Simulation summary

In$_2$ZnSeS$_3$ (P1, No. 1) by r²SCAN → calculated density 4.46 g/cm^3, energy relative to competing phases 12 meV/atom, cohesive energy E$_c$ 3.32 eV/atom
Si$_2$Te (Cmcm, No. 63) by r2SCAN+D4 → mean atomic volume 26.0 Å³ per atom